InMg<sub>3</sub>Y<sub>4</sub> (space group Im-3m) by DFT-r2SCAN => E<sub>f</sub> -0.27 eV per atom
VSc<sub>3</sub>O<sub>6</sub> (space group R-3) by DFT-r2SCAN => E<sub>f</sub> -3.55 eV per atom
Cd16ZnBe7O24 (space group Pm) by r2SCANh => E<sub>f</sub> -1.69 eV per atom
Sm2ErSi2 (space group P4/mbm) by DFT-r2SCAN => E<sub>f</sub> -0.80 eV per atom